DFT results

Al1 Sb1 (#216), Al-site As
functional: DD-RSH-CAM
remark: a charge may not be stable; a further charge may be stable
upper limit of the stable charge-state range: 2 e
lower limit of the stable charge states: -2 e

rutile MgF2 (P42/mnm), Si on Mg's site
functional: DD-RSH-CAM
remark: a further charge may be stable
upper limit of the stable charge-state range: 2 e
lower limit of the stable charge states: 0.00 e